Calculated properties

formula & system & method & remark & result \\
\hline
gas-phase electron-impact dissociative ionization GeF$_2$(OH)$_2$ + e⁻ → F⁺ + GeF(OH)$_2$ + 2e⁻ & - & ωB97M-V//ωB97X-D3(BJ) & not checked against measurements & thermochemical onset at 0 K 22.79 eV \\
a-InGaO (In:Ga = 1:5) & O atom (bonded to 3 Ga; 3.49 Å from the defect) at interstitial H (charge -1; as a hydroxyl; nearest metals Ga at 2.5 Å, In at 2.6 Å, Ga at 2.7 Å, Ga at 3.0 Å and Ga at 3.1 Å) & DFT (r2SCAN) & not checked against measurements; a learned potential made the glass; metals trap two of the electrons, and in HSE06 such forms are almost never as stable as charge +1; without the cell's charged background, about 0.2 eV higher per unit of positive charge; with the core hole its sign may differ & O 1s binding energy shift without final-state effects, relative to the O average in the defect-free film -0.53 eV; initial-state O 1s core-level shift (CLS) from the same atom's binding energy in the pristine structure -0.17 eV \\
C-doped InP (F-43m, 7.3×10²⁰ cm⁻³, 3.7% of P sites substituted) & periodically repeated neutral impurity, at the pure host's r2SCAN+rVV10 lattice constants, SOC not included & DFT (r2SCAN) & the same calculation in HSE06 missed its lab check & theoretical ΔE$_g$ on doping (host-like band edges) -0.146 eV \\
Si-I & Os interstitial, N↑ − N↓ equivalent to 1 μB at q = +1 and 2 μB at q = 0 & hybrid DFT (HSE06) & such values missed their lab check & relaxation energy in charge state +1, from the equilibrium geometry of charge state 0 0.02 eV; Huang-Rhys parameter for charge state +1, from the relaxed geometry of charge state 0 1.0; ħΩ (charge +1, +1/0 configuration coordinate) 22 meV; relaxation energy in charge state 0, from the equilibrium geometry of charge state +1 0.02 eV; Huang-Rhys parameter for charge state 0, from the relaxed geometry of charge state +1 1.0; ħΩ (charge 0, +1/0 configuration coordinate) 22 meV \\
(2×1)-reconstructed Si$_{0.5}$Ge$_{0.5}$(100) with each dimer atom capped by one H & reaction Ge-H* + SiH4 → Ge-SiH3* + H2, lateral cell area 1.22 nm², under 10 Pa of gas & transition-state theory on rev-vdW-DF2//r2SCAN+rVV10 & not checked against measurements; one random arrangement of the alloy & log10 k in s⁻¹ for the product desorption step at 250 °C 12.6 \\
surface reaction MoBr$_4$(ads) + Zn(ads) → MoBr$_3$(ads) + ZnBr(ads) on Mo(110) bearing 14.3 preadsorbed Zn per nm² & surface cell area 1.12 nm² & rev-vdW-DF2 & this method missed its lab check on clean surfaces' barriers; the barrier may be too low, as DFT didn't follow the whole path; DFT didn't follow the whole path & E$_{act}$ vs. separately adsorbed reactants 0.15 eV \\
gas-phase reaction between NbBr$_5$ and SiCl$_3$ yielding NbBr$_4$ and SiBrCl$_3$ by abstraction & - & ωB97M-V//ωB97X-D3(BJ) & this method missed its lab check on transition metals' reaction enthalpies & reaction enthalpy ΔH$_r$ (298 K) -204.6 kJ/mol; Gibbs free energy change for the reaction at 100 °C and 1 bar -206.4 kJ/mol; Gibbs free energy change for the reaction at 200 °C and 1 bar -206.5 kJ/mol; Gibbs free energy change for the reaction at 300 °C and 1 bar -206.5 kJ/mol; Gibbs free energy change for the reaction at 400 °C and 1 bar -206.4 kJ/mol \\
gaseous BaMe2 & name: dimethylbarium & ωB97M-V without VV10//ωB97X-D3(BJ) & - & permanent electric dipole moment 7.10 D \\